First-principles data

## Zr6RhP2 (P-62m)
DFT-r2SCAN results
bandwidth of hyperbolic dispersion: 0.00 eV
mean imaginary part of the interband dielectric function from 800 to 2500 nm: 40